With r2SCAN+rVV10, we obtain for the reaction Hf(OCH3)3* + CH3OH(g) → Hf(OCH3)4* + H* (on O) at a top Hf atom (originally bonded to 5 O) on bare a-HfO₂ slab (1.19 nm² cell) (remark: not checked against measurements; a state may be metastable; one patch of a glass that a learned potential made) a ΔE_uptake of the ligand of -0.70 eV.